monoclinic RbKS₅ (Cm, monoclinic) by r2SCAN -> compression modulus 8 GPa
rhombohedral CsClF₆ (R3̄m, rhombohedral) by PBEsol -> compression modulus 10 GPa
orthorhombic MgGa₂GeN₄ (Pmm2, orthorhombic) by r2SCAN -> compression modulus 171 GPa
Li2MgCdBi2 (P-4m2) by LDA -> compression modulus 39 GPa
orthorhombic CsKS (Pnma, orthorhombic), at the lattice parameters of RbKS by PET-OMat-S+D3(BJ) (machine-learned potential) -> compression modulus 27 GPa
tetragonal Ca₂Cu₂ZnO₂S₂ (I4/mmm, tetragonal) by MACE-MPA-0 (machine-learned potential) -> compression modulus 82 GPa
monoclinic HfH₂S₂ (C2/m, monoclinic) by rev-vdW-DF2 -> compression modulus 19 GPa
cubic CdRhTe (F4̄3m, cubic) by SevenNet-l3i5 (machine-learned potential) -> compression modulus 86 GPa
YZnSb (P63/mmc) by PET-OMAD-S (machine-learned potential) -> compression modulus 64 GPa
triclinic C₁₆H₄F₆P₂S₂ (P1̄, triclinic) by rVV10 (remark: doubtful: the cell isn't fully relaxed) -> compression modulus 17 GPa
cubic Sc₆Al₂O (Fm3̄m, cubic) by r2SCAN -> compression modulus 84 GPa
orthorhombic Ba₃Ga₂Ge₂ (Immm, orthorhombic), at the lattice parameters of Ba₃Al₂Ge₂ by PET-MAD-S 1.6 (machine-learned potential) -> compression modulus 33 GPa
tetragonal Mg₅Sn₃ (P4/mmm, tetragonal), at the lattice parameters of Cd₅Sn₃ by PET-OMat-S (machine-learned potential) -> compression modulus 38 GPa
orthorhombic HgVS₂ (Pmc2₁, orthorhombic), moments aligned ferromagnetically by rVV10 -> compression modulus 46 GPa
CuAlTe2 (P42/m) by PBEsol -> compression modulus 11 GPa
trigonal LaGa₂Si₂ (P3̄m1, trigonal) by r2SCAN -> compression modulus 74 GPa